* La₄IrRh₃Au₂ (Cm): BLYP density of electronic states g(E) within roughly 0.4 eV on either side of the Fermi level 0.635 states/eV per atom
* Ca₂Pt₂In₃Ga (Cm): WC density of electronic states g(E) within roughly 0.4 eV on either side of the Fermi level 0.410 states/eV per atom
* Ca₂Pt₃ZnSi₄ (C222): MS0 density of electronic states g(E) within roughly 0.4 eV on either side of the Fermi level 0.379 states/eV per atom
* Ag2ZnGeTe4 (I-42m), neutral Zn-on-Ge antisite, 32-atom cell: r²SCAN density of electronic states g(E) within roughly 0.4 eV on either side of the Fermi level 0.337 states/eV per atom
* FeRhCo₂ (I4̄m2), Mn_Rh, 1 in 8: r²SCAN density of electronic states g(E) within roughly 0.4 eV on either side of the Fermi level 0.773 states/eV per atom, spin polarization near EF -59.77 %, net magnetic moment of the simulation cell (spin only) 63.68 μB, maximum site-projected spin moment 3.622 μB
* 6R-calcium disilicide, Na_Ca, 1 in 8: OFR2 density of electronic states g(E) within roughly 0.4 eV on either side of the Fermi level 0.133 states/eV per atom
* InBi₄Se₇ (P3̄m1): vdW-DF3-opt2 density of electronic states g(E) within roughly 0.4 eV on either side of the Fermi level 0.238 states/eV per atom
* FePd4Ni3 (C2/m), neutral Fe-on-Pd antisite (next to 3 Fe, 5 Ni and 4 Pd), 32-atom cell: r²SCAN density of electronic states g(E) within roughly 0.4 eV on either side of the Fermi level 0.894 states/eV per atom, spin polarization near EF -65.62 %, net magnetic moment of the simulation cell (spin only) 30.1 μB, maximum site-projected spin moment 3.348 μB
* TiTaCu2Ge4 (P4mm), neutral Ta vacancy, 32-atom cell: HSE06 density of electronic states g(E) within roughly 0.4 eV on either side of the Fermi level 0.293 states/eV per atom
* Ti4GeC2Bi (P-6m2): HSEsol density of electronic states g(E) within roughly 0.4 eV on either side of the Fermi level 0.474 states/eV per atom
* Hf₂ZrTi₅N₈ (R3m), W_Ti (site 5 of 5), 20% W: WC density of electronic states g(E) within roughly 0.4 eV on either side of the Fermi level 0.402 states/eV per atom
* Ni2Sn2Sb (P-1), As substituting for Sb, 1 in 6: PBEsol density of electronic states g(E) within roughly 0.4 eV on either side of the Fermi level 0.459 states/eV per atom